DFT results

rev-vdW-DF2 gives Ir(100) with adsorbed CH3CHO (remark: some starts fell apart, so it may be short-lived) a shortest adsorbate-to-substrate C–Ir bond distance of 2.14 Å, a shortest adsorbate-to-substrate O–Ir bond distance of 1.98 Å, a longest intra-adsorbate C-H bond length of 1.11 Å, a r(C–C) within the adsorbate of 1.51 Å and an internal C-O bond length of the adsorbate of 1.38 Å.